Relaxed structures from a DFT study of C2H2 adsorbed on Al/Rh-terminated RhAl(110) precovered with 15.8 Al per nm²

They can include metastable forms and reference structures, such as a clean host or a free molecule. Learned potentials proposed many of the starting structures, and made any amorphous part.

A slab (Al48C2H2Rh32), relaxed in rev-vdW-DF2 with the first 32 atoms held:
84
Lattice="10.3569 0 0 -3.4523 9.7646 0 0 0 25" pbc="T T F"
Rh 0.863 1.221 6
Al 3.452 1.221 6
Rh 6.042 1.221 6
Al 8.631 1.221 6
Al 0 3.662 6
Rh 2.589 3.662 6
Al 5.178 3.662 6
Rh 7.768 3.662 6
Rh -0.863 6.103 6
Al 1.726 6.103 6
Rh 4.315 6.103 6
Al 6.905 6.103 6
Al -1.726 8.544 6
Rh 0.863 8.544 6
Al 3.452 8.544 6
Rh 6.042 8.544 6
Al 0 0 8.114
Rh 2.589 0 8.114
Al 5.178 0 8.114
Rh 7.768 0 8.114
Rh -0.863 2.441 8.114
Al 1.726 2.441 8.114
Rh 4.315 2.441 8.114
Al 6.905 2.441 8.114
Al -1.726 4.882 8.114
Rh 0.863 4.882 8.114
Al 3.452 4.882 8.114
Rh 6.042 4.882 8.114
Rh -2.589 7.324 8.114
Al 0 7.324 8.114
Rh 2.589 7.324 8.114
Al 5.179 7.324 8.114
Rh 0.85 1.219 10.224
Al 3.438 1.204 10.211
Rh 6.061 1.209 10.216
Rh 2.573 3.669 10.188
Al 5.185 3.688 10.238
Rh 7.772 3.663 10.241
Rh -0.87 6.095 10.223
Al 1.721 6.093 10.223
Rh 4.329 6.109 10.208
Al -1.724 8.539 10.247
Rh 0.861 8.544 10.198
Al 3.463 8.566 10.248
Rh 6.035 8.559 10.227
Al 8.625 1.226 10.295
Al -0.01 3.656 10.259
Al 6.903 6.104 10.275
Al 5.172 0.004 12.315
Al 10.35 0.011 12.295
Al 1.714 2.437 12.29
Rh 4.262 2.439 12.257
Al 6.847 2.448 12.284
Al 3.458 4.888 12.305
Al 8.601 4.898 12.338
Al 0.014 7.316 12.291
Rh 2.587 7.333 12.305
Al 5.174 7.343 12.286
Rh 0.891 4.858 12.403
Rh -2.566 7.339 12.415
Rh -0.84 9.742 12.42
Rh 9.492 2.442 12.504
Rh 6.014 4.907 12.486
Rh 7.743 0.033 12.659
Al 3.319 1.368 14.452
Al 5.254 3.159 14.458
Al 1.604 6.257 14.48
Al 3.62 8.014 14.522
Al 8.1 2.334 14.676
Al -0.344 4.253 14.667
Al -1.252 6.682 14.733
Al 6.503 7.187 14.68
Al -2.036 9.157 14.664
Al 0.569 1.884 14.833
Al 2.404 3.81 14.77
Al 0.592 8.64 14.81
Al 6.026 0.692 14.944
Al 5.678 9.633 14.864
Al 7.226 4.758 15.004
Al 4.471 5.556 14.953
C 7.811 0.924 16.111
C 3.976 9.26 16.092
H 7.95 1.368 17.106
H 3.853 8.785 17.075

A slab (Al48C2H2Rh32), relaxed in rev-vdW-DF2 with the first 32 atoms held:
84
Lattice="10.3569 0 0 -3.4523 9.7646 0 0 0 25" pbc="T T F"
Rh 0.863 1.221 6
Al 3.452 1.221 6
Rh 6.042 1.221 6
Al 8.631 1.221 6
Al 0 3.662 6
Rh 2.589 3.662 6
Al 5.178 3.662 6
Rh 7.768 3.662 6
Rh -0.863 6.103 6
Al 1.726 6.103 6
Rh 4.315 6.103 6
Al 6.905 6.103 6
Al -1.726 8.544 6
Rh 0.863 8.544 6
Al 3.452 8.544 6
Rh 6.042 8.544 6
Al 0 0 8.114
Rh 2.589 0 8.114
Al 5.178 0 8.114
Rh 7.768 0 8.114
Rh -0.863 2.441 8.114
Al 1.726 2.441 8.114
Rh 4.315 2.441 8.114
Al 6.905 2.441 8.114
Al -1.726 4.882 8.114
Rh 0.863 4.882 8.114
Al 3.452 4.882 8.114
Rh 6.042 4.882 8.114
Rh -2.589 7.324 8.114
Al 0 7.324 8.114
Rh 2.589 7.324 8.114
Al 5.179 7.324 8.114
Rh 0.876 1.222 10.21
Al 3.463 1.224 10.248
Rh 6.047 1.221 10.224
Rh 2.59 3.664 10.214
Rh 7.769 3.657 10.224
Rh -0.877 6.105 10.215
Al 1.729 6.101 10.239
Rh 4.314 6.102 10.214
Al 6.905 6.092 10.248
Al -1.719 8.539 10.25
Rh 6.045 8.532 10.21
Rh 0.857 8.557 10.215
Al 8.639 1.214 10.251
Al 0.006 3.659 10.252
Al 5.184 3.658 10.251
Al 3.457 8.539 10.251
Al -3.395 9.724 12.233
Al 1.758 2.428 12.296
Al 6.95 2.409 12.307
Al -1.687 4.839 12.293
Al 3.481 4.862 12.288
Al 0.035 7.298 12.256
Al 5.202 7.298 12.295
Al 1.78 9.742 12.293
Rh -0.84 2.416 12.433
Rh 4.303 2.443 12.432
Rh 0.855 4.903 12.414
Rh 6.035 4.893 12.432
Rh 2.567 7.325 12.414
Rh 4.346 9.752 12.433
Rh 2.583 0.006 12.475
Rh 7.759 7.327 12.475
Al 9.198 0.82 14.441
Al -1.205 8.175 14.434
Al 0.558 3.347 14.518
Al 5.745 3.261 14.542
Al 3.936 8.124 14.518
Al 4.129 0.869 14.57
Al 7.461 5.583 14.57
Al 2.295 5.7 14.555
Al 6.704 0.818 14.94
Al 1.638 0.97 14.927
Al 3.191 3.247 14.868
Al 8.368 3.172 14.938
Al -0.258 5.749 14.861
Al 4.907 5.673 14.869
Al 6.536 7.898 14.927
Al 1.399 8.091 14.861
C 10.355 0.003 15.834
C -2.232 8.902 15.935
H 9.919 0.312 16.793
H -1.899 8.667 16.953

A slab (Al48C2H2Rh32), relaxed in rev-vdW-DF2 with the first 32 atoms held:
84
Lattice="10.3569 0 0 -3.4523 9.7646 0 0 0 25" pbc="T T F"
Rh 0.863 1.221 6
Al 3.452 1.221 6
Rh 6.042 1.221 6
Al 8.631 1.221 6
Al 0 3.662 6
Rh 2.589 3.662 6
Al 5.178 3.662 6
Rh 7.768 3.662 6
Rh -0.863 6.103 6
Al 1.726 6.103 6
Rh 4.315 6.103 6
Al 6.905 6.103 6
Al -1.726 8.544 6
Rh 0.863 8.544 6
Al 3.452 8.544 6
Rh 6.042 8.544 6
Al 0 0 8.114
Rh 2.589 0 8.114
Al 5.178 0 8.114
Rh 7.768 0 8.114
Rh -0.863 2.441 8.114
Al 1.726 2.441 8.114
Rh 4.315 2.441 8.114
Al 6.905 2.441 8.114
Al -1.726 4.882 8.114
Rh 0.863 4.882 8.114
Al 3.452 4.882 8.114
Rh 6.042 4.882 8.114
Rh -2.589 7.324 8.114
Al 0 7.324 8.114
Rh 2.589 7.324 8.114
Al 5.179 7.324 8.114
Rh 0.849 1.233 10.241
Al 3.445 1.212 10.213
Rh 6.077 1.207 10.196
Rh 2.578 3.662 10.208
Al 5.184 3.672 10.223
Rh 7.773 3.656 10.215
Rh -0.877 6.106 10.199
Al 1.732 6.106 10.223
Rh 4.317 6.099 10.229
Rh 0.864 8.541 10.187
Rh 6.04 8.549 10.245
Al 8.647 1.219 10.291
Al -0.005 3.646 10.268
Al 6.896 6.114 10.264
Al -1.734 8.544 10.252
Al 3.463 8.543 10.254
Al 8.587 4.913 12.238
Al 0.014 0.025 12.322
Al 5.194 0.005 12.274
Rh 4.338 2.413 12.271
Al 6.954 2.406 12.266
Al -0.007 7.317 12.282
Al 5.192 7.305 12.319
Al 1.761 2.473 12.393
Al 3.424 4.819 12.354
Rh 0.862 4.917 12.358
Rh 6.019 4.859 12.431
Rh 2.555 7.339 12.367
Rh -0.817 9.744 12.354
Rh -2.576 7.346 12.46
Rh 4.308 9.748 12.506
Rh -0.806 2.483 12.604
Al 3.407 1.38 14.414
Al 5.486 3.123 14.42
Al -0.404 4.402 14.462
Al 1.889 5.94 14.505
Al 4.752 5.626 14.65
Al 3.695 8.014 14.599
Al -1.944 9.329 14.646
Al 0.887 8.572 14.71
Al 9.085 0.186 14.825
Al 7.337 5.017 14.781
Al -1.187 6.888 14.812
Al 6.299 0.634 14.853
Al 8.099 2.522 14.863
Al 6.543 7.505 14.884
Al 0.699 2.037 15.004
Al 3.206 3.691 15.593
C 0.476 3.705 16.112
C 1.608 4.685 16.189
H -0.124 3.591 17.026
H 1.675 5.27 17.12

A slab (Al48C2H2Rh32), relaxed in rev-vdW-DF2 with the first 32 atoms held:
84
Lattice="10.3569 0 0 -3.4523 9.7646 0 0 0 25" pbc="T T F"
Rh 0.863 1.221 6
Al 3.452 1.221 6
Rh 6.042 1.221 6
Al 8.631 1.221 6
Al 0 3.662 6
Rh 2.589 3.662 6
Al 5.178 3.662 6
Rh 7.768 3.662 6
Rh -0.863 6.103 6
Al 1.726 6.103 6
Rh 4.315 6.103 6
Al 6.905 6.103 6
Al -1.726 8.544 6
Rh 0.863 8.544 6
Al 3.452 8.544 6
Rh 6.042 8.544 6
Al 0 0 8.114
Rh 2.589 0 8.114
Al 5.178 0 8.114
Rh 7.768 0 8.114
Rh -0.863 2.441 8.114
Al 1.726 2.441 8.114
Rh 4.315 2.441 8.114
Al 6.905 2.441 8.114
Al -1.726 4.882 8.114
Rh 0.863 4.882 8.114
Al 3.452 4.882 8.114
Rh 6.042 4.882 8.114
Rh -2.589 7.324 8.114
Al 0 7.324 8.114
Rh 2.589 7.324 8.114
Al 5.179 7.324 8.114
Rh 0.864 1.217 10.228
Rh 6.028 1.224 10.198
Al 8.636 1.224 10.223
Rh 2.587 3.668 10.244
Rh 7.768 3.659 10.187
Rh -0.828 6.09 10.196
Rh 4.302 6.116 10.242
Al 6.897 6.095 10.213
Rh 0.868 8.538 10.215
Rh 6.03 8.544 10.208
Al -1.72 8.555 10.223
Al 3.443 1.232 10.264
Al 0.011 3.661 10.253
Al 5.17 3.663 10.252
Al 1.743 6.102 10.292
Al 3.447 8.528 10.268
Al 5.135 0.03 12.238
Al 1.74 2.424 12.317
Al 6.898 2.435 12.281
Al -1.71 4.888 12.273
Al 3.467 4.906 12.323
Rh -2.566 7.296 12.271
Al 0.05 7.289 12.268
Rh 7.766 0.036 12.359
Rh 9.46 2.457 12.366
Rh 6.088 4.861 12.356
Al 5.213 7.356 12.392
Rh -0.886 9.742 12.431
Al 6.876 9.702 12.354
Rh 4.329 2.463 12.458
Rh 0.856 4.866 12.504
Rh 2.646 7.366 12.607
Al 6.861 6.266 14.415
Al -1.418 8.01 14.42
Al 8.793 1.063 14.504
Al 3.048 9.289 14.462
Al 1.3 0.749 14.649
Al 0.244 3.137 14.596
Al 7.792 3.693 14.71
Al 4.962 4.453 14.654
Al 3.884 0.14 14.781
Al 5.718 2.01 14.81
Al 2.182 5.076 14.823
Al 3.092 2.629 14.879
Al -0.606 5.522 14.851
Al 1.194 7.41 14.869
Al 4.152 6.926 15.003
Al 6.657 8.579 15.589
C 3.93 8.595 16.112
C 5.06 9.575 16.189
H 3.332 8.476 17.026
H 8.581 0.397 17.119

A slab (Al48C2H2Rh32), relaxed in rev-vdW-DF2 with the first 32 atoms held:
84
Lattice="10.3569 0 0 -3.4523 9.7646 0 0 0 25" pbc="T T F"
Rh 0.863 1.221 6
Al 3.452 1.221 6
Rh 6.042 1.221 6
Al 8.631 1.221 6
Al 0 3.662 6
Rh 2.589 3.662 6
Al 5.178 3.662 6
Rh 7.768 3.662 6
Rh -0.863 6.103 6
Al 1.726 6.103 6
Rh 4.315 6.103 6
Al 6.905 6.103 6
Al -1.726 8.544 6
Rh 0.863 8.544 6
Al 3.452 8.544 6
Rh 6.042 8.544 6
Al 0 0 8.114
Rh 2.589 0 8.114
Al 5.178 0 8.114
Rh 7.768 0 8.114
Rh -0.863 2.441 8.114
Al 1.726 2.441 8.114
Rh 4.315 2.441 8.114
Al 6.905 2.441 8.114
Al -1.726 4.882 8.114
Rh 0.863 4.882 8.114
Al 3.452 4.882 8.114
Rh 6.042 4.882 8.114
Rh -2.589 7.324 8.114
Al 0 7.324 8.114
Rh 2.589 7.324 8.114
Al 5.179 7.324 8.114
Rh 0.844 1.205 10.223
Al 3.445 1.214 10.238
Rh 6.045 1.222 10.208
Al -0.006 3.651 10.241
Rh 2.596 3.663 10.191
Rh 7.759 3.656 10.24
Rh -0.872 6.096 10.202
Al 1.734 6.111 10.221
Rh 4.328 6.119 10.214
Al -1.732 8.537 10.243
Rh 6.041 8.549 10.206
Rh 0.872 8.56 10.206
Al 8.613 1.206 10.3
Al 5.179 3.68 10.268
Al 6.894 6.098 10.279
Al 3.464 8.583 10.267
Al 1.716 2.409 12.28
Al 6.873 2.416 12.294
Rh 0.916 4.863 12.34
Al 3.465 4.91 12.317
Al 8.602 4.896 12.307
Al -0.003 7.291 12.258
Rh 2.574 7.35 12.332
Al 5.133 7.412 12.282
Al 5.215 0.032 12.366
Al 10.258 0.003 12.352
Rh -0.837 2.448 12.434
Rh 4.263 2.445 12.356
Rh 7.763 7.332 12.407
Rh -0.856 9.715 12.388
Rh 6.007 4.909 12.516
Rh 7.706 0.029 13.226
Al 3.344 1.214 14.479
Al -0.302 4.171 14.526
Al 1.646 6.133 14.454
Al 5.327 2.928 14.638
Al 6.472 7.128 14.632
Al -2.063 9.058 14.599
Al 8.179 2.172 14.683
Al -1.272 6.574 14.725
Al 3.68 7.827 14.726
Al 0.532 8.498 14.68
Al 0.519 1.787 14.846
Al 2.45 3.667 14.76
Al 7.262 4.647 14.924
Al 4.549 5.365 14.951
Al 5.994 0.432 15.188
Al 5.753 9.626 15.384
C 3.277 8.901 16.599
C 4.631 8.932 16.866
H 2.59 8.454 17.336
H 5.005 8.515 17.815
